ordered CdS$_{0.2}$Te$_{0.8}$ (space group C2/m); DFT-r2SCAN; V/N 26.9 Å^3/atom
La$_2$RhSn$_4$ (space group Amm2); DFT-r2SCAN; ΔE$_f$ -0.79 eV atom⁻¹